First-principles data

At the r2SCAN+rVV10 level, a short-circuited W(110)/wurtzite Al0.67Sc0.33N(0001)/W(110) capacitor (8 cation planes thick, ordered alloy with zigzag chains of the rarer cation, bcc W strained to fit the film, abrupt single-domain model, with 1 N added for each outermost cation at its top interface, polarized away from the top interface, at the interface that the polarization points away from) (remark: not checked against measurements; an electrode reconstructed) shows an area-normalised count of contacts from film nitrogen to electrode tungsten of 43.4 per nm², a smallest interatomic separation between film-side N and electrode-side W of 1.85 Å, a ⟨d⟩ of N(film)–W(electrode) contacts of 2.04 Å, an area-normalised count of contacts from film scandium to electrode tungsten of 6.0 per nm², a smallest interatomic separation between film-side Sc and electrode-side W of 3.07 Å and a ⟨d⟩ of Sc(film)–W(electrode) contacts of 3.28 Å.